Computed values

ScZn3P3 in No. 194; r2SCAN meta-GGA (remark: has imaginary modes); minimum phonon frequency (negative if imaginary): -17 cm^-1; phonon cutoff frequency: 420 cm^-1; highest longitudinal-optic mode frequency at the Brillouin zone centre: 398 cm^-1
Sc3TiO6 in No. 2; r2SCAN+U (remark: has imaginary modes); minimum phonon frequency (negative if imaginary): -74 cm^-1; phonon cutoff frequency: 717 cm^-1; highest longitudinal-optic mode frequency at the Brillouin zone centre: 717 cm^-1
Ag2HfTeO6 in No. 146; r2SCAN meta-GGA (remark: has imaginary modes); minimum phonon frequency (negative if imaginary): -14 cm^-1; phonon cutoff frequency: 676 cm^-1; highest longitudinal-optic mode frequency at the Brillouin zone centre: 668 cm^-1
Al2GeO5 in Pnnm; r2SCAN meta-GGA (remark: has imaginary modes); minimum phonon frequency (negative if imaginary): -26 cm^-1; phonon cutoff frequency: 1006 cm^-1
LaNb3O9 in P21/m; r2SCAN meta-GGA (remark: has imaginary modes); minimum phonon frequency (negative if imaginary): -222 cm^-1; phonon cutoff frequency: 941 cm^-1
CaRuO3 in No. 182; r2SCAN meta-GGA (remark: has imaginary modes); minimum phonon frequency (negative if imaginary): -214 cm^-1
BaAuScTe3 in P21/m; r2SCAN+rVV10 (remark: has imaginary modes); minimum phonon frequency (negative if imaginary): -6 cm^-1; phonon cutoff frequency: 242 cm^-1; highest longitudinal-optic mode frequency at the Brillouin zone centre: 242 cm^-1
Bi2Ga2Cr2O9 in Pbam; r2SCAN+U (remark: has imaginary modes); minimum phonon frequency (negative if imaginary): -43 cm^-1; phonon cutoff frequency: 874 cm^-1; highest longitudinal-optic mode frequency at the Brillouin zone centre: 874 cm^-1